Computed values

Within PBE0-D3(BJ)/SMD//B3LYP-D4 with 12 explicit outer waters, the reaction of [TeOF4(OH)]⁻ with HF in water to give [TeOF5]⁻ and H2O (remark: not checked against measurements, and ωB97M-V/SMD's mean absolute error on binding constants is 1.8 log units) is found to have a log10 equilibrium constant (25 °C) of -4.8.